Calculated properties

## Ba2TiNbO6 in Fm-3m
PBEsol results
density of states within about 0.4 eV of the Fermi level: 0.209 states/eV per atom

## rhombohedral SnSi<sub>3</sub>C<sub>4</sub> in R3m, rhombohedral, (11-20) slab, film 6.4 angstroms in thickness
PBE results
ionization energy: 5.20 eV

## ferrite (elemental iron), (001) slab, film 4.2 angstroms in thickness
r2SCAN+rVV10 results
net moment: 2.96 μB/atom

## orthorhombic TiBe in Imma, orthorhombic
TPSS results
remark: doubtful: it includes the strain energy of another functional's geometry
energy of mixing from Be and Ti in the P63/mmc structure: -84.90 meV/atom

## delta′-dititanium nitride, (110) slab, film 5.9 angstroms in thickness
PBE results
mean distance to the nearest neighbour: 1.988 Å
distance between the film's outermost nuclei: 4.337 Å
shortest distance between two atoms: 1.920 Å

## rhombohedral Hf<sub>2</sub>CN in R-3m, rhombohedral, neutral vacant N site, simulation box of 32 atoms
PBEsol results
density of states within about 0.4 eV of the Fermi level: 0.235 states/eV per atom

## cubic Sn<sub>3</sub>PbSe<sub>4</sub> in Pm-3m, cubic, Sn-site In, 1 in every 12 substituted
r2SCAN+rVV10 results
remark: doubtful: it includes the strain energy of another functional's geometry
substitution energy: -0.06 eV

## 4H-elemental silver, (0001) slab, film 4.8 angstroms in thickness
MACE-MPA-0 (machine-learned potential) results
surface energy: 0.69 J/m2
experiment: Ag (Fm-3m): mean surface energy 1.1 J/m² (solid-vapour, at the melting point)

## tetragonal Au<sub>4</sub>NI in I-4m2, tetragonal, (100) slab, film 3.6 angstroms in thickness
r²SCAN results
ionization energy: 4.50 eV

## hexagonal K<sub>3</sub>P (tripotassium phosphide) in P6<sub>3</sub>/mmc, hexagonal, neutral vacant P site, potassium-rich, 24 atoms/cell
LDA results
defect formation energy: 1.15 eV

## orthorhombic CoWP in Pnma, orthorhombic, (010) slab, film 7.5 angstroms in thickness
PBEsol results
density of states within about 0.2 eV of the Fermi level: 0.998 states/eV per atom

## orthorhombic In<sub>4</sub>GaSb<sub>5</sub> in Imm2, orthorhombic, (100) slab, film 4.6 angstroms in thickness
r²SCAN results
ionization energy: 4.98 eV

## rhombohedral Ge<sub>4</sub>TeSe<sub>3</sub> in R3m, rhombohedral, neutral vacant Ge site (3-fold site), simulation box of 32 atoms
PBE results
calculated gap between filled and empty levels: 0.000 eV

## K2RhF6 in P-3m1, (10-10) surface, 14.8 Å film
PBEsol results
mean distance to the nearest neighbour: 2.107 Å
distance between the film's outermost nuclei: 13.06 Å
shortest distance between two atoms: 1.899 Å

## cubic Mg<sub>4</sub>Ag<sub>3</sub>Au in Im-3m, cubic, Mg-site Cu, 1 in every 16 substituted
PET-MAD-S 1.6 (machine-learned potential) results
substitution energy: 0.93 eV

## Sr2ZnN2 in I4/mmm
PW91 results
mean electron mass: 0.34 m_e